## amorphous oxide of Ga and Zn in the atomic ratio 2:1, Ga atom (neighbours O at 1.84, 1.89 and 1.89 Å; H at 1.56 Å; nearest metal Zn at 3.15 Å; 1.56 Å from the defect) at an O vacancy holding two H (charge 0; as two H on metals; the missing O was bonded to 2 Ga and 1 Zn; nearest metals Ga at 2.0 Å, Zn at 2.0 Å, Ga at 2.3 Å, Ga at 3.2 Å and Ga at 3.2 Å)
LAK on r²SCAN geometries results
remark: such values missed their lab check; a learned potential made the glass
⁷¹Ga C_Q: -19.3 MHz
quadrupole asymmetry parameter η: 0.56

## amorphous In-Ga oxide (In:Ga = 1:5), Ga atom (bonded to 5 O at 1.82 to 2.03 Å), defect-free, quenched sample 5
r²SCAN with semicore states results
remark: such values missed their lab check; a learned potential made the glass
⁷¹Ga C_Q: -13.2 MHz

## amorphous Ga2O3, Ga atom (bonded to 5 O; 3.48 Å from the defect) at an O vacancy (charge +2; the missing O was bonded to 3 Ga; nearest metals Ga at 1.9 Å, Ga at 2.1 Å, Ga at 2.4 Å, Ga at 3.5 Å and Ga at 3.5 Å)
HSE06 on r²SCAN geometries results
remark: such values missed their lab check; a learned potential made the glass
⁷¹Ga C_Q: 16.2 MHz

## amorphous Ga-Zn oxide (Ga:Zn = 1:2), Ga atom (bonded to 4 O; 2.89 Å from the defect) at an O vacancy holding two H (charge +2; as one H on metal and a hydroxyl; the missing O was bonded to 1 Ga and 3 Zn; nearest metals Zn at 1.7 Å, Zn at 2.0 Å, Zn at 2.9 Å, Ga at 3.0 Å and Zn at 3.1 Å)
LAK on r²SCAN geometries results
remark: such values missed their lab check; a learned potential made the glass; includes a lasting rearrangement of the glass
⁷¹Ga C_Q: -14.1 MHz

## amorphous oxide of In and Ga in the atomic ratio 1:1, Ga atom (bonded to 5 O; 3.48 Å from the defect) at an O vacancy with one H 3.0 Å away (charge +1; as H on metal; the missing O was bonded to 2 In and 2 Ga; the metals nearest to the vacant site are In at 2.2 Å, Ga at 2.4 Å, Ga at 2.4 Å, In at 2.8 Å and Ga at 3.4 Å)
LAK on r²SCAN geometries results
remark: such values missed their lab check; a learned potential made the glass
⁷¹Ga C_Q: 28.3 MHz

## amorphous oxide of In and Ga in the atomic ratio 1:2, Ga atom (bonded to 4 O; 3.90 Å from the defect) at interstitial H (charge +1; as a hydroxyl; nearest metals Ga at 2.4 Å, In at 2.8 Å, Ga at 2.8 Å, In at 3.0 Å and Ga at 3.1 Å)
LAK on r²SCAN geometries results
remark: such values missed their lab check; a learned potential made the glass
⁷¹Ga C_Q: 17.7 MHz

## amorphous InGaZnO4 quenched at 3 K/ps, Ga atom (bonded to 4 O; 3.18 Å from the defect) at an O vacancy with one H 3.4 Å away (charge -1; as H on metal; the missing O was bonded to 2 Ga and 2 Zn; the metals nearest to the vacant site are Zn at 1.3 Å, Zn at 1.6 Å, Ga at 2.3 Å, In at 2.8 Å and Ga at 3.2 Å)
LAK on r²SCAN geometries results
remark: such values missed their lab check; a learned potential made the glass; it may ionize in a larger cell; metals trap two of the electrons, and in HSE06 such forms are almost never as stable as charge +1
⁷¹Ga C_Q: 21.0 MHz

## amorphous oxide of Ga and Zn in the atomic ratio 1:1, Ga atom (bonded to 4 O; 3.11 Å from the defect) at interstitial H (charge +1; as a hydroxyl; nearest metals Ga at 2.4 Å, Zn at 2.6 Å, Ga at 2.7 Å, Zn at 2.9 Å and Ga at 3.1 Å)
DFT (r2SCAN) results
remark: such values missed their lab check; a learned potential made the glass
⁷¹Ga C_Q: 8.8 MHz
quadrupole asymmetry parameter η: 0.25

## amorphous In-Ga-Zn oxide (In:Ga:Zn = 10:1:1), Ga atom (bonded to 4 O; 2.94 Å from the defect) at interstitial H (charge -1; as a hydroxyl; nearest metals In at 2.4 Å, In at 2.7 Å, In at 2.8 Å, Ga at 2.9 Å and In at 3.4 Å)
DFT (r2SCAN) results
remark: such values missed their lab check; a learned potential made the glass; the structure isn't a minimum in HSE06; it may ionize in a larger cell; metals trap two of the electrons, and in HSE06 such forms are almost never as stable as charge +1; includes a lasting rearrangement of the glass
⁷¹Ga C_Q: -16.2 MHz
quadrupole asymmetry parameter η: 0.43

## amorphous oxide of Ga and Zn in the atomic ratio 5:1, Ga atom (bonded to 4 O; 2.59 Å from the defect) at an O vacancy (charge +2; the missing O was bonded to 3 Ga; nearest metals Ga at 1.8 Å, Ga at 2.4 Å, Ga at 2.6 Å, Ga at 2.9 Å and Ga at 3.3 Å)
LAK on r²SCAN geometries results
remark: such values missed their lab check; a learned potential made the glass; includes a lasting rearrangement of the glass
⁷¹Ga C_Q: 34.0 MHz

## amorphous oxide with a metal composition of In:Ga:Zn = 1:4:1, Ga atom (bonded to 5 O at 1.82 to 2.27 Å), defect-free, quenched sample 4
LAK on r²SCAN geometries results
remark: such values missed their lab check; a learned potential made the glass
⁷¹Ga C_Q: -20.7 MHz

## amorphous oxide of Ga and Zn in the atomic ratio 1:5, Ga atom (bonded to 4 O; 3.93 Å from the defect) at an O vacancy holding one H (charge -1; as H on metal; the missing O was bonded to 4 Zn; nearest metals Zn at 1.9 Å, Zn at 2.0 Å, Zn at 2.1 Å, Zn at 2.2 Å and Zn at 3.4 Å)
DFT (r2SCAN) results
remark: such values missed their lab check; a learned potential made the glass; it may ionize in a larger cell; metals trap two of the electrons, and in HSE06 such forms are almost never as stable as charge +1
⁷¹Ga C_Q: 12.7 MHz
quadrupole asymmetry parameter η: 0.57

## amorphous In-Ga oxide (In:Ga = 3:1), Ga atom (bonded to 4 O at 1.82 to 1.87 Å), defect-free, quenched sample 6
r²SCAN with semicore states results
remark: such values missed their lab check; a learned potential made the glass
⁷¹Ga C_Q: -7.1 MHz

## amorphous oxide with a metal composition of In:Ga:Zn = 2:1:2, Ga atom (bonded to 4 O; 3.45 Å from the defect) at interstitial H (charge -1; as a hydroxyl; nearest metals Zn at 2.3 Å, Zn at 2.4 Å, In at 2.4 Å, Zn at 2.5 Å and Ga at 3.3 Å)
DFT (r2SCAN) results
remark: such values missed their lab check; a learned potential made the glass; it may ionize in a larger cell; metals trap two of the electrons, and in HSE06 such forms are almost never as stable as charge +1
⁷¹Ga C_Q: 7.6 MHz
quadrupole asymmetry parameter η: 0.40

## amorphous oxide with a metal composition of In:Ga:Zn = 2:3:1, Ga atom (bonded to 4 O; 3.83 Å from the defect) at interstitial H (charge -1; as H on metal; nearest metals Ga at 1.9 Å, In at 1.9 Å, Ga at 3.0 Å, Ga at 3.2 Å and Ga at 3.3 Å)
LAK on r²SCAN geometries results
remark: such values missed their lab check; a learned potential made the glass; usually not the lowest form at this charge
⁷¹Ga C_Q: 9.2 MHz

## amorphous oxide with a metal composition of In:Ga:Zn = 1:3:6, Ga atom (bonded to 4 O; 3.66 Å from the defect) at an O vacancy holding one H (charge -1; as H on metal; the missing O was bonded to 1 Ga and 3 Zn; nearest metals Zn at 1.9 Å, Zn at 2.0 Å, Ga at 2.1 Å, Zn at 2.7 Å and Ga at 2.8 Å)
LAK on r²SCAN geometries results
remark: such values missed their lab check; a learned potential made the glass; metals trap two of the electrons, and in HSE06 such forms are almost never as stable as charge +1
⁷¹Ga C_Q: 15.3 MHz

## amorphous oxide with a metal composition of In:Ga:Zn = 3:1:1, Ga atom (bonded to 5 O at 1.82 to 2.29 Å), defect-free, quenched sample 8
r²SCAN with semicore states results
remark: such values missed their lab check; a learned potential made the glass; the sign means little, as η is near 1
⁷¹Ga C_Q: -19.8 MHz

## amorphous oxide with a metal composition of In:Ga:Zn = 1:2:1, Ga atom (bonded to 4 O at 1.82 to 1.87 Å), defect-free, quenched sample 5
LAK on r²SCAN geometries results
remark: such values missed their lab check; a learned potential made the glass
⁷¹Ga C_Q: 17.0 MHz